Calculated properties

HSE06 gives interstitial Co in α-Al2O3 (space group R-3c) (in the lowest form on its migration path) (remark: not checked against measurements) a relaxation volume (charge +1, Fermi level at the valence band top) of 10.2 Å³ and a relaxation volume (charge +1, Fermi level at the conduction band bottom) of 18.4 Å³.
r2SCAN+rVV10//rev-vdW-DF2 gives the reaction AlCpI* → Al(Cp)* + I* on Al/Ni-terminated NiAl(110) (remark: this method puts whole depositions too far uphill) a reaction energy (each species adsorbed separately) of -0.73 eV.